compound  case  functional  remark  result
BaTiO$_3$-based perovskite alloy with 1 Ta on the Ti sublattice and 1 N on the O sublattice per 8 formula units  energetically preferred among the configurations studied, no residual stress, space group No. 8 (Cm), a ≤ b ≤ c (pseudocubic), monodomain at 0 K with strain held fixed  DFT (PBEsol)  the same calculation in r2SCAN+rVV10 missed its lab check; the cell is polar, so this may be a frozen ferroelectric's response  isotropic average of the static dielectric tensor 57.8; zero-frequency relative permittivity along a 62.0; static κ along the b axis 62.0; zero-frequency relative permittivity for E ∥ c 49.5
anion-doped polar o-Hf$_{0.5}$Zr$_{0.5}$O$_2$ with 3.12% of the anion sites occupied by N and 1.56% of the O sites vacant as charge compensation  (111) thin film under +2% biaxial strain, one quasirandom Hf$_{16}$Zr$_{16}$O$_{61}$N$_2$ supercell  DFT (r2SCAN)  not checked against measurements  tr(ε^S)/3 (static, relative) 26.4; static relative permittivity ε$_r$ along the film normal at constant strain 24.3; ε$_∞$ (mean) 4.93; long-axis (a) static dielectric constant, strain-clamped 22.0; static relative permittivity ε$_r$ along the b axis at constant strain 27.8; static dielectric constant along the polar c axis at fixed strain 29.3
tetragonal (P42/nmc) HfO2 with Ca on 6.25% of the cation sites and W on 6.25% of the cation sites  stress-free, one quasi-random Hf28Ca2W2O64 cell  DFT (LDA)  the same calculation in r2SCAN+rVV10 missed its lab check; the tetragonal cell is distorted, and is tetragonal only on average; linear only in small fields; functionals disagree widely  tr(ε^S)/3 (static, relative) 31.7; lowest principal low-frequency permittivity at constant strain, electronic plus ionic 24.8; intermediate principal low-frequency dielectric constant at constant strain, ionic plus electronic 30.8; highest principal static relative permittivity at constant strain 39.4
polar Pca2₁ phase of HfO$_2$ with 12.5 cat.% La and 6.25 cat.% Mo  0 GPa, Hf$_{26}$La$_4$Mo$_2$O$_{64}$ quasirandom supercell, single configuration  hybrid DFT (HSE06)  -  tr(ε^S)/3 (static, relative) 27.0; long-axis (a) static dielectric constant, strain-clamped 20.3; static relative permittivity ε$_r$ along the b axis at constant strain 31.0; static dielectric constant along the polar c axis at fixed strain 29.8
polar orthorhombic ZrO$_2$ (space group Pca2_1) with 6.25% of the cations replaced by Sc and 3.12% of the anions replaced by H  0 GPa, Zr$_{30}$Sc$_2$O$_{62}$H$_2$ quasirandom supercell, single configuration  DFT (PBEsol)  -  tr(ε^S)/3 (static, relative) 25.7; long-axis (a) static dielectric constant, strain-clamped 22.0; static relative permittivity ε$_r$ along the b axis at constant strain 27.5; static dielectric constant along the polar c axis at fixed strain 27.4
monoclinic (P21/c) HfO$_2$ with Al on 3.12% of cation sites and H on 1.56% of anion sites  0 GPa, Hf$_{31}$AlO$_{63}$H quasirandom supercell, single configuration  DFT (PBEsol)  -  tr(ε^S)/3 (static, relative) 17.9; lowest principal low-frequency permittivity at constant strain, electronic plus ionic 14.7; intermediate principal low-frequency dielectric constant at constant strain, ionic plus electronic 18.6; highest principal static relative permittivity at constant strain 20.3
Pca2₁ ZrO$_2$ with 6.25% Sn on the cation sites  (111) thin film under 0% biaxial strain, one quasirandom Zr$_{30}$Sn$_2$O$_{64}$ supercell  DFT (LDA)  not checked against measurements  tr(ε^S)/3 (static, relative) 24.2; static relative permittivity ε$_r$ along the film normal at constant strain 24.0; ε$_∞$ (mean) 5.48; long-axis (a) static dielectric constant, strain-clamped 20.8; static relative permittivity ε$_r$ along the b axis at constant strain 26.1; static dielectric constant along the polar c axis at fixed strain 25.9
Pca2₁ Hf$_{0.75}$Zr$_{0.25}$O$_2$ with 6.25% Ti on the cation sites  0 GPa, Hf$_{23}$Zr$_7$Ti$_2$O$_{64}$ quasirandom supercell, single configuration  r2SCAN+rVV10  -  tr(ε^S)/3 (static, relative) 24.0; long-axis (a) static dielectric constant, strain-clamped 21.0; static relative permittivity ε$_r$ along the b axis at constant strain 26.3; static dielectric constant along the polar c axis at fixed strain 24.7
monoclinic (P21/c) HfO2 with Nd on 6.25% of the cation sites and compensating vacancies on 1.56% of the O sites  clamped to the polar phase's (001) plane at 0% biaxial strain, in its own lowest orientation, one quasi-random Hf30Nd2O63 cell  r2SCAN+rVV10  not checked against measurements  tr(ε^S)/3 (static, relative) 17.7; static ε$_{zz}$ at fixed strain, z along the film normal, the long axis along z and the twofold axis normal to z 15.2; ε$_∞$ (mean) 4.59; lowest principal low-frequency permittivity at constant strain, electronic plus ionic 14.8; intermediate principal low-frequency dielectric constant at constant strain, ionic plus electronic 18.9; highest principal static relative permittivity at constant strain 19.5
periodic (110) heterostructure of alternating B1-phase MgO and ZnO layers  1 + 1 cation monolayers per repeat, unstressed cell, P4/mmm, pseudocubic axes (a ≤ b), single domain, 0 K, clamped (fixed strain)  DFT (PBEsol)  not checked against measurements; r2SCAN+rVV10 misses the rise in permittivity seen in real (Be,Mg)O films  isotropic average of the static dielectric tensor 16.4; out-of-plane static relative permittivity 16.6; zero-frequency relative permittivity along a 16.6; static κ along the b axis 16.6; zero-frequency relative permittivity for E ∥ c 15.9
ZrO$_2$ (polar orthorhombic Pca2₁) doped with Gd on 12.5% of the cation sublattice and charge-balanced by vacancies on 3.12% of O sites  (001) thin film under +2% biaxial strain, one quasirandom Zr$_{28}$Gd$_4$O$_{62}$ supercell  r2SCAN+rVV10  not checked against measurements; a more distorted form of the stress-free polar phase is lower  tr(ε^S)/3 (static, relative) 27.7; static relative permittivity ε$_r$ along the film normal at constant strain 31.4; ε$_∞$ (mean) 4.87; long-axis (a) static dielectric constant, strain-clamped 22.4; static relative permittivity ε$_r$ along the b axis at constant strain 29.2; static dielectric constant along the polar c axis at fixed strain 31.4
P21/c monoclinic phase of HfO$_2$ with Sc dopants on 3.12% of cation sites and P co-dopants on 3.12%  0 GPa, Hf$_{30}$ScPO$_{64}$ quasirandom supercell, single configuration  DFT (r2SCAN)  -  tr(ε^S)/3 (static, relative) 17.3; lowest principal low-frequency permittivity at constant strain, electronic plus ionic 14.9; intermediate principal low-frequency dielectric constant at constant strain, ionic plus electronic 17.7; highest principal static relative permittivity at constant strain 19.3
HfO$_2$:Tb (18.8 cat%) in the monoclinic P21/c phase with compensating V_O on 4.69% of sites  0 GPa, Hf$_{26}$Tb$_6$O$_{61}$ quasirandom supercell, single configuration  DFT (PBEsol)  -  tr(ε^S)/3 (static, relative) 17.7; lowest principal low-frequency permittivity at constant strain, electronic plus ionic 15.7; intermediate principal low-frequency dielectric constant at constant strain, ionic plus electronic 18.2; highest principal static relative permittivity at constant strain 19.3
P21/c monoclinic phase of HfO$_2$ with Si dopants on 3.12% of cation sites and Ce co-dopants on 3.12%  0 GPa, Hf$_{30}$SiCeO$_{64}$ quasirandom supercell, single configuration  DFT (r2SCAN)  -  tr(ε^S)/3 (static, relative) 18.0; lowest principal low-frequency permittivity at constant strain, electronic plus ionic 15.2; intermediate principal low-frequency dielectric constant at constant strain, ionic plus electronic 18.2; highest principal static relative permittivity at constant strain 20.6
monoclinic (P21/c) HfO2 with Y on 6.25% of the cation sites and W on 3.12% of the cation sites  stress-free, one quasi-random Hf29Y2WO64 cell  DFT (PBEsol)  -  tr(ε^S)/3 (static, relative) 18.9; lowest principal low-frequency permittivity at constant strain, electronic plus ionic 15.3; intermediate principal low-frequency dielectric constant at constant strain, ionic plus electronic 19.6; highest principal static relative permittivity at constant strain 21.8
(Zn, Ta) co-doped rutile TiO$_2$ with 1 Zn and 2 Ta on Ti sites in 16 formula units  clamped single-domain crystal at 0 K, lowest-energy atomic arrangement found, optimized at zero stress, space group Cm, referred to ideal rutile axes a ≤ b  r2SCAN+rVV10 with PBEsol's Born charges and ε∞  this method missed its lab check; the rutile cell can't hold a distortion that may lower it; functionals disagree on how polar it is; the cell is polar, so this may be a frozen ferroelectric's response; undoped rutile TiO2 comes out much too soft  isotropic average of the static dielectric tensor 253; zero-frequency relative permittivity along a 187; static κ along the b axis 187; zero-frequency relative permittivity for E ∥ c 385
perovskite-type SrHfO$_3$ co-doped on the Hf sublattice with 1 In and 1 Nb per 8 formula units  lowest-energy arrangement among those sampled, no residual stress, space group P-1, pseudocubic axes a ≤ b ≤ c, single domain, 0 K, constant-strain conditions  DFT (LDA)  the same calculation in r2SCAN+rVV10 missed its lab check  isotropic average of the static dielectric tensor 31.2; zero-frequency relative permittivity along a 34.5; static κ along the b axis 32.2; zero-frequency relative permittivity for E ∥ c 26.7
P21/c monoclinic phase of ZrO$_2$ with Mg dopants on 6.25% of cation sites and Ta co-dopants on 12.5%  0 GPa, Zr$_{26}$Ta$_4$Mg$_2$O$_{64}$ quasirandom supercell, single configuration  DFT (LDA)  -  tr(ε^S)/3 (static, relative) 20.0; lowest principal low-frequency permittivity at constant strain, electronic plus ionic 16.4; intermediate principal low-frequency dielectric constant at constant strain, ionic plus electronic 20.7; highest principal static relative permittivity at constant strain 22.8
monoclinic (P21/c) HfO2 with Tm on 6.25% of the cation sites and compensating vacancies on 1.56% of the O sites  stress-free, one quasi-random Hf30Tm2O63 cell  DFT (r2SCAN)  -  tr(ε^S)/3 (static, relative) 17.4; lowest principal low-frequency permittivity at constant strain, electronic plus ionic 14.6; intermediate principal low-frequency dielectric constant at constant strain, ionic plus electronic 18.1; highest principal static relative permittivity at constant strain 19.5
polar Pca2₁ phase of ZrO$_2$ with 3.12 cat.% Ga and 3.12 cat.% V  0 GPa, Zr$_{30}$GaVO$_{64}$ quasirandom supercell, single configuration  DFT (PBEsol)  -  tr(ε^S)/3 (static, relative) 30.2; long-axis (a) static dielectric constant, strain-clamped 26.0; static relative permittivity ε$_r$ along the b axis at constant strain 31.7; static dielectric constant along the polar c axis at fixed strain 32.9
tetragonal (P42/nmc) ZrO2 with Sr on 6.25% of the cation sites and Nb on 12.5% of the cation sites  stress-free, one quasi-random Zr26Nb4Sr2O64 cell  r2SCAN+rVV10  this method missed its lab check; the tetragonal cell is distorted, and is tetragonal only on average; linear only in small fields  tr(ε^S)/3 (static, relative) 40.6; lowest principal low-frequency permittivity at constant strain, electronic plus ionic 19.6; intermediate principal low-frequency dielectric constant at constant strain, ionic plus electronic 47.9; highest principal static relative permittivity at constant strain 54.4
a (111) superlattice of perovskite BaTiO3 and CaTiO3  2 and 2 cation planes in turn, stress-free, space group R3, pseudocubic axes a ≤ b ≤ c, single domain at 0 K and fixed strain  DFT (LDA)  the same calculation in r2SCAN+rVV10 missed its lab check; the cell is polar, so this may be a frozen ferroelectric's response  isotropic average of the static dielectric tensor 77.7; out-of-plane static relative permittivity 63.3; zero-frequency relative permittivity along a 77.7; static κ along the b axis 77.7; zero-frequency relative permittivity for E ∥ c 77.7
anatase TiO2 with 1 Nd for Ti and 1 Ta for Ti in 16 formula units  lowest arrangement found, stress-free, space group P1, the ideal anatase cell's axes a ≤ b, single domain at 0 K and fixed strain  r2SCAN+rVV10 with PBEsol's Born charges and ε∞  this method missed its lab check; functionals disagree over twofold along one direction; functionals disagree on whether it's polar; the cell is polar, so this may be a frozen ferroelectric's response  isotropic average of the static dielectric tensor 40.1; zero-frequency relative permittivity along a 41.2; static κ along the b axis 53.9; zero-frequency relative permittivity for E ∥ c 25.3
polar orthorhombic (Pca21) HfO2 with Sr on 3.12% of the cation sites and Ta on 6.25% of the cation sites  stress-free, one quasi-random Hf29Ta2SrO64 cell  DFT (r2SCAN)  -  tr(ε^S)/3 (static, relative) 22.6; long-axis (a) static dielectric constant, strain-clamped 20.1; static relative permittivity ε$_r$ along the b axis at constant strain 25.1; static dielectric constant along the polar c axis at fixed strain 22.8
P42/nmc tetragonal Hf$_{0.5}$Zr$_{0.5}$O$_2$, Mg on 6.25% of cation sites, compensating O vacancies on 3.12% of O sites  coherent with the (111) plane of the polar phase at -2% biaxial strain, in its own most stable orientation, one SQS supercell (Hf$_{15}$Zr$_{15}$Mg$_2$O$_{62}$)  r2SCAN+rVV10  this method missed its lab check; the tetragonal cell is distorted, and is tetragonal only on average  tr(ε^S)/3 (static, relative) 35.2; static permittivity normal to the film at fixed strain, with its fourfold axis at about 55° to the film's normal 28.3; lowest principal low-frequency permittivity at constant strain, electronic plus ionic 20.1; intermediate principal low-frequency dielectric constant at constant strain, ionic plus electronic 29.9; highest principal static relative permittivity at constant strain 55.7
P21/c monoclinic phase of ZrO$_2$ with Ba dopants on 3.12% of cation sites and W co-dopants on 3.12%  0 GPa, Zr$_{30}$BaWO$_{64}$ quasirandom supercell, single configuration  r2SCAN+rVV10  -  tr(ε^S)/3 (static, relative) 21.3; lowest principal low-frequency permittivity at constant strain, electronic plus ionic 17.3; intermediate principal low-frequency dielectric constant at constant strain, ionic plus electronic 22.4; highest principal static relative permittivity at constant strain 24.2
polar orthorhombic (Pca21) HfO2 with Sr on 6.25% of the cation sites and Mo on 6.25% of the cation sites  stress-free, one quasi-random Hf28Sr2Mo2O64 cell  r2SCAN+rVV10  -  tr(ε^S)/3 (static, relative) 24.8; long-axis (a) static dielectric constant, strain-clamped 20.9; static relative permittivity ε$_r$ along the b axis at constant strain 27.0; static dielectric constant along the polar c axis at fixed strain 26.3